DFT results

formula & case & method & remark & highest force resisting detachment of HfF$_4$ from the surface [eV/Å] & outward normal displacement Δz of HfF$_4$ at the force maximum [angstrom] & HfF$_4$ exit angle relative to the normal as it clears the surface [degrees] & lateral KE of the ejected HfF$_4$ as it comes clear [eV] & KE_rot + KE_vib of HfF$_4$ as it clears the surface [eV] & lattice kinetic energy as the departing HfF$_4$ clears the slab [eV] \\
\hline
reconstructed F-terminated a-HfO$_2$ surface & recoil ejection of HfF4 from the surface, kick along the outward normal to the group HfF4 as a whole with ligands that it shared with its neighbours, which has 2 Hf-O and 3 F-Hf bonds to the surface and whose Hf lies 1.90 Å below the highest atom, 1.19 nm² cell at 0 K, one trajectory after a recoil of 11.81 eV & r2SCAN molecular dynamics & may be off, as the trajectory didn't conserve energy well; a learned potential made the glass & 6.74 & 0.57 & 49 & 0.59 & 1.07 & 1.52 \\